NbSi2 (P6222), Ir migration by the vacancy mechanism, on Nb's site, paired with a vacancy of Nb
functional: r2SCAN
remark: not checked against measurements; an upper bound; activation energies built on it missed their lab check
diffusion barrier along [010]: 5.05 eV
upper bound on the 3D migration barrier: 5.22 eV
highest saddle-point energy for solute jumps, relative to the most stable solute–vacancy pair: 4.27 eV

the third intermediate in the aqueous cleavage of the Si-N bond of Si(NH2)2(OH)-N(SiH3)2 (a cluster model of silicon nitride) by H2F3⁻, 3 further explicit waters, etchant at 1 mol/L, associative path; at this point: adduct
functional: ωB97M-V/SMD//B3LYP-D4
Wiberg bond index of the Si–N bond to the leaving group: 0.61
partial charge on the central Si from IAO population analysis: 1.83 e
intrinsic atomic orbital (IAO) charge of the departing nitrogen: -1.32 e